First-principles data

GaAs (dopant: Si, doping level: 1×10¹³/cm³, strain: +0.3%) was studied in VASP (r2SCAN), where its impurity binding energy equals 25.6 meV, its root-mean-square radius √⟨r²⟩ equals 3.83 nm and its carrier freeze-out temperature equals 33.3 K.